First-principles data

magnesium tungstate (MgWO<sub>4</sub>) (C2/c, #15) | DFT (r2SCAN) (remark: has imaginary modes) | largest imaginary phonon frequency -141 1/cm | highest phonon frequency ω<sub>max</sub> 938 1/cm | frequency of the highest longitudinal optical (LO) mode at the Γ point 938 1/cm
WMoS4 (Cmm2) | r²SCAN+rVV10 (remark: has imaginary modes) | largest imaginary phonon frequency -19 1/cm | highest phonon frequency ω<sub>max</sub> 463 1/cm
orthorhombic iodine (Cmce, #64) | r²SCAN+rVV10 (remark: has imaginary modes) | largest imaginary phonon frequency -34 1/cm | highest phonon frequency ω<sub>max</sub> 174 1/cm
Ta<sub>2</sub>Se<sub>3</sub> (tantalum selenide) (P2<sub>1</sub>/m, #11) | DFT (r2SCAN) (remark: has imaginary modes) | largest imaginary phonon frequency -32 1/cm | highest phonon frequency ω<sub>max</sub> 291 1/cm
MnGe<sub>2</sub>Te<sub>2</sub>F<sub>2</sub> (P-4m2, #115) | DFT (r2SCAN) (remark: has imaginary modes) | largest imaginary phonon frequency -164 1/cm | highest phonon frequency ω<sub>max</sub> 347 1/cm | frequency of the highest longitudinal optical (LO) mode at the Γ point 329 1/cm
Ba<sub>2</sub>InAlO<sub>5</sub> (barium indium aluminum oxide) (P6<sub>3</sub>/mmc, #194) | DFT (r2SCAN) (remark: has imaginary modes) | largest imaginary phonon frequency -96 1/cm | highest phonon frequency ω<sub>max</sub> 1034 1/cm
tetragonal Cs₂TlFeO₄ (I4̄) | r²SCAN+U (remark: has imaginary modes) | largest imaginary phonon frequency -24 1/cm | highest phonon frequency ω<sub>max</sub> 654 1/cm
NaV<sub>2</sub>O<sub>5</sub> (sodium vanadium oxide) (Pmn2<sub>1</sub>, #31) | r²SCAN+U (remark: has imaginary modes) | largest imaginary phonon frequency -50 1/cm | highest phonon frequency ω<sub>max</sub> 1058 1/cm | frequency of the highest longitudinal optical (LO) mode at the Γ point 1056 1/cm
LiMg<sub>4</sub>Ru<sub>2</sub>H<sub>13</sub> (lithium magnesium ruthenium hydride) (P6<sub>3</sub>/mmc, #194) | DFT (r2SCAN) (remark: has imaginary modes) | largest imaginary phonon frequency -175 1/cm | highest phonon frequency ω<sub>max</sub> 2024 1/cm
cubic CsFeO<sub>2</sub> | r²SCAN+U (remark: has imaginary modes) | largest imaginary phonon frequency -126 1/cm | highest phonon frequency ω<sub>max</sub> 846 1/cm
Cu<sub>2</sub>OF<sub>2</sub> (Ibam, #72) | DFT (r2SCAN) (remark: has imaginary modes) | largest imaginary phonon frequency -177 1/cm
Tl<sub>3</sub>ZrSb<sub>3</sub>S<sub>8</sub> (R-3m, #166) | r²SCAN+rVV10 (remark: has imaginary modes) | largest imaginary phonon frequency -34 1/cm | highest phonon frequency ω<sub>max</sub> 294 1/cm
BaLa<sub>2</sub>CoO<sub>5</sub> (barium lanthanum cobalt oxide) (Immm, #71) | r²SCAN+U (remark: has imaginary modes) | largest imaginary phonon frequency -60 1/cm | highest phonon frequency ω<sub>max</sub> 696 1/cm | frequency of the highest longitudinal optical (LO) mode at the Γ point 696 1/cm
monoclinic BiAl(PO₄)₂ (C2/m) | DFT (r2SCAN) (remark: has imaginary modes) | largest imaginary phonon frequency -72 1/cm | highest phonon frequency ω<sub>max</sub> 1270 1/cm | frequency of the highest longitudinal optical (LO) mode at the Γ point 1270 1/cm
LiFeGe<sub>2</sub>O<sub>6</sub> (C2/c, #15) | r²SCAN+U (remark: has imaginary modes) | largest imaginary phonon frequency -85 1/cm | highest phonon frequency ω<sub>max</sub> 945 1/cm | frequency of the highest longitudinal optical (LO) mode at the Γ point 938 1/cm
RbNaMgP2O7 (Cmc21) | DFT (r2SCAN) (remark: has imaginary modes) | largest imaginary phonon frequency -69 1/cm | highest phonon frequency ω<sub>max</sub> 1246 1/cm | frequency of the highest longitudinal optical (LO) mode at the Γ point 1246 1/cm